At the rev-vdW-DF2 level, the B interstitial embedded within the layer of free-standing monolayer InSe shows an equilibrium charge state at midgap of 1 e.

At the r2SCAN+rVV10 with HSE06 band edges level, interstitial W in rhombohedral Sb2Te3 [R-3m] (with the pure elements as reservoirs) (remark: an unsure finite-size correction; a lower state may be missing; not checked against measurements) shows a thermodynamically stable charge state at EF = E_VBM + Eg/2 of 0.00 e.

According to rev-vdW-DF2, C_N (inner site) in free-standing monolayer WSi₂N₄ has an equilibrium charge state at midgap of -1 e.

According to rev-vdW-DF2, Co on Mo's site beside O on S's site in free-standing monolayer 2H-MoS₂ has an equilibrium charge state at midgap of 0.00 e.